| Crystal | Space group | Method | Remark | Result |
|---|---|---|---|---|
| Rb3Er3PuS8 | R-3m | HSE | 4f levels left out | calculated electronic band gap 1.96 eV |
| MnCs2I5 | P4/mmm | r2SCAN+U+rVV10 | - | magnetic moment 0.51 μB per atom |
| Ca3P2 | C2/m | r2SCAN+rVV10 | - | compression modulus 44 GPa |
| SnFeMg14 | Amm2 | r²SCAN | - | n(Fe 3d) per atom summed over filled states 6.8; occupied Fe 3d band centre relative to EF -2.71 eV; n(Sn 5s) per atom summed over filled states 1.8; occupied Sn 5s band centre relative to EF -7.63 eV; n(Sn 5p) per atom summed over filled states 4.1; occupied Sn 5p band centre relative to EF -3.10 eV |